| compound | symmetry | experiment | theory | formation energy [eV per atom] |
|---|---|---|---|---|
| rhombohedral LaNaS₂ | R3m, rhombohedral | - | r2SCAN+rVV10 | -2.1 |
| trigonal V₂C | P3̄m1, trigonal | V2C (phase not stated): formation enthalpy = -147.5 kJ/mol (298 K) | r2SCAN+rVV10 | -0.6 |